DFT results

formula & symmetry & system & theory & remark & result \\
\hline
CoAsS & Pca21 & holes & r²SCAN with spin–orbit coupling & The undoped crystal's own electrons and holes change the coefficient by 10 μV/K or more up to 10¹⁸ per cm³ at 900 K, and the second set's often at heavier doping and lower temperature too. Those values hang on the gap, and on giving electrons and holes the same relaxation time. r2SCAN usually makes a gap too narrow. HSE06 gives these bands a gap of 1.73 eV & Seebeck coefficient (1e+18 cm⁻³ doping, 900 K) 433 μV K⁻¹; Seebeck coefficient (1e+19 cm⁻³ doping, 900 K) 575 μV K⁻¹; Seebeck coefficient (1e+20 cm⁻³ doping, 900 K) 387 μV K⁻¹; Seebeck coefficient (1e+21 cm⁻³ doping, 900 K) 195 μV K⁻¹ \\
monoclinic Ba₅Si₈O₂₁ & No. 15 & free holes & HSE06 & The holes are so heavy that they may hop rather than move in bands, which the calculation assumes & Seebeck coefficient (1e+18 cm⁻³ doping, 900 K) 817 μV K⁻¹; Seebeck coefficient (1e+19 cm⁻³ doping, 900 K) 618 μV K⁻¹; Seebeck coefficient (1e+20 cm⁻³ doping, 900 K) 421 μV K⁻¹; Seebeck coefficient (1e+21 cm⁻³ doping, 900 K) 227 μV K⁻¹ \\
monoclinic ordered CuGaTe₀.₅Se₁.₅ & No. 5 & conduction-band electrons & HSE06 with spin–orbit coupling & - & Seebeck coefficient (1e+18 cm⁻³ doping, 900 K) -373 μV K⁻¹; Seebeck coefficient (1e+19 cm⁻³ doping, 900 K) -190 μV K⁻¹; Seebeck coefficient (1e+20 cm⁻³ doping, 900 K) -90 μV K⁻¹ \\
TiP-type hafnium phosphide & - & free holes & r²SCAN with spin–orbit coupling & The undoped crystal's own electrons and holes change the coefficient by 10 μV/K or more up to 10²¹ per cm³ at 300 K, up to 10²¹ at 600 K and up to 10²¹ at 900 K, and the second set's often at heavier doping and lower temperature too. Those values, of which some even have their sign reversed, hang on the overlap, and on giving electrons and holes the same relaxation time. r2SCAN can close a real gap & Seebeck coefficient (1e+18 cm⁻³ doping, 900 K) -27 μV K⁻¹; Seebeck coefficient (1e+19 cm⁻³ doping, 900 K) -27 μV K⁻¹; Seebeck coefficient (1e+20 cm⁻³ doping, 900 K) -26 μV K⁻¹; Seebeck coefficient (1e+21 cm⁻³ doping, 900 K) -12 μV K⁻¹ \\